Computed values

Calculations on Si_La-H_i in A-type La2O3 (charge -2, atom: Si with 3 O at 1.71 to 1.81 Å and 1 La at 3.22 Å, part of the defect) with PBEsol ΔSCF on r2SCAN geometries (remark: such values missed their lab check; the frozen core may make Si's shifts 10 to 20% too large) yield a Si 2p core-level binding energy shift relative to substitutional Si on the La site in charge state +1 of -1.52 eV.
With PBEsol on rescaled r2SCAN geometries, we obtain for cleavage on the (10-10) plane of Sc (P63/mmc) (cut between atomic planes 1.92 Å apart) (remark: not checked against measurements) a work of cleavage into two relaxed (1×1) surfaces of 2.64 J m-2, an unrelaxed cleavage energy (total for both faces) of 2.74 J m-2 and a rigid-block cohesive strength estimated at the separation of maximum traction in r2SCAN of 12.1 GPa.
Calculations on Br trapped at a vacancy of Ta in TaN (P-62m) (the lowest of the inequivalent Ta sites, Br next to 6 N and 1 Ta) with r2SCAN+rVV10 on rescaled r2SCAN geometries (remark: not checked against measurements; the small cell strains the interstitial, raising its energy; includes the vacancy's move to another kind of site) yield a vacancy trapping energy of interstitial bromine neglecting zero-point energy (positive when trapping is favorable) of 5.15 eV and a zero-point-corrected vacancy binding energy E_bind of interstitial Br (ZPE from r2SCAN, positive when binding is favorable) of 5.17 eV.
With RPBE, we obtain for a single Ti adatom on Al(111) with both in-plane lattice constants reduced by 1.5% (remark: the same calculation in r2SCAN+rVV10 missed its lab check on metal adatoms) an adsorption energy relative to the free atom (negative = bound) of -3.007 eV.
With r2SCAN + harmonic transition-state theory, we obtain for an O vacancy near the interface of Al2SiO5 on GaN(0001) (1.1 Å into the amorphous Al2SiO5 from interface 2, the N face, (000-1), of GaN against Al2SiO5, total charge 0, reaction: among the atoms of the O vacancy + H2, a step that breaks Al-Si and H-H and forms Al-H, Al-H, Al-H, O-Si and Si-H) (remark: one path at one site in one model; a more direct path may be much lower; only H's modes are counted, with one too many at the saddle; no tunnelling; not checked against measurements) a forward kinetic isotope effect, kH/kD, at 125 °C of 1.0, a forward kinetic isotope effect, kH/kD, at 400 °C of 1.2, a reverse H/D kinetic isotope effect at 125 °C of 1.0 and a reverse H/D kinetic isotope effect at 400 °C of 0.9.
With LAK on r2SCAN geometries, we obtain for an O atom (bonded to 2 In and 2 Zn at 1.99 to 2.17 Å) in a-InZnO (In:Zn = 2:1) (defect-free, quenched sample 6) (remark: such values missed their lab check; a learned potential made the glass) an electric quadrupole coupling constant C_Q of the O-17 nucleus of -2.08 MHz.
With r2SCAN+rVV10, we obtain for the reaction O-H* + Ga(acac)3 → O-Ga(acac)2* + Hacac (first ligand exchange) on hydroxylated β-Ga2O3(010) surface (5.8 terminal OH nm⁻², 5.8 bridging OH nm⁻²) (1.37 nm² cell) (remark: a bond of the adsorbed molecule has already changed; that state lies past the path's highest saddle) a ΔE_ZPE of adsorption, prior to reaction of -0.02 eV.
With r2SCAN-D4/SMD//B3LYP-D4, we obtain for the aqueous oxidation of the Ge-H bond in GeH3-H by H2O2 with NH3 (3 further explicit waters, etchant at 1 mol/L, its parts already together, one-step oxidation) (remark: this method missed its lab check; B3LYP-D4 and ωB97M-V disagree, so the saddle may be misplaced; ωB97M-V's barriers for Ge and SiGe are far above those from measured etch rates) a Gibbs free energy barrier at 25 °C (largest rise from the reactants or any preceding minimum) of 97.8 kJ mol⁻¹ and a log10 of the per-bond transition state theory rate in s⁻¹ at 25 °C with 1 M preformed etchant complex of -4.3.